Simulation summary

r²SCAN run on Si(111) with one H on every top Si atom and 6.9 per nm² of further H added, recoil ejection of H from the surface, kick along the outward normal to the H atom, which has 1 H-Si bond to the surface and is outermost, 1.15 nm² cell at 0 K (remark: Bader's method divides the host's own bonds unreliably) finished: pre-recoil average Bader net charge of the silicon atoms bonded to it = 1.91 e